Simulation summary

| compound | symmetry | system | method | remark | result |
|---|---|---|---|---|---|
| ScAgC2 | P4/nmm | - | LDA | - | density of states within about 0.2 eV of the Fermi level 0.216 states/eV per atom |
| BaHfO6PbZr | Pmmm | +3% biaxial strain in the (001) plane | PBEsol | - | longest distance from Pb to its first shell of neighbours 3.023 Å; strain normal to the (001) plane -2.176 % |
| Na3OCl | Pm-3m | - | TASK | - | hole mass (harmonic mean over directions) 3.208 m_e |
| ordered Mg0.25Zn0.5Hg0.25Se | Pmm2 | - | PBE+D3(BJ) | - | volume 24.9 Å³/atom |
| GePdTi | P-62m | -1% biaxial strain in the (0001) plane | SevenNet-0 (machine-learned potential) | - | energy relative to the unstrained cell 1.019 meV/atom; mean in-plane stress, positive in tension -1.059 GPa |
| hcp Ta | P63/mmc | - | SevenNet-0 (machine-learned potential) | - | lowest optical phonon at the zone centre (negative if imaginary) 43.50 cm⁻¹ |
| MoNb3Se8 | Pmm2 | - | LDA | - | calculated band gap 0.00 eV |
| LaNi3 | R-3m | +1% biaxial strain in the (0001) plane | PBEsol | - | energy relative to the unstrained cell 2.032 meV/atom; mean in-plane stress, positive in tension 2.189 GPa |
| ordered Zr0.5Hf0.5Si2 | F222 | - | PBE | - | density 6.424 g/cm³; mean distance to the nearest neighbour 2.653 Å; lattice constant a 5.089 Å; lattice constant b 8.668 Å; lattice constant c 8.955 Å; mean distance from the Hf site to its 10 nearest neighbours 2.830 Å |
| Mn2SeTe | P-6m2 | - | r2SCAN | - | volume 22.0 Å³/atom |
| As3Ga7Sb4 | R3m | - | PET-OMAD-S (machine-learned potential) | - | volume 26.0 Å³/atom |
| CsSb2Se4 | P-1 | +3% biaxial strain in the (001) plane, other dimensions held | HSEsol | doubtful: the step to a band edge, which was taken from another method's bands, may not hold here | calculated band gap 1.48 eV |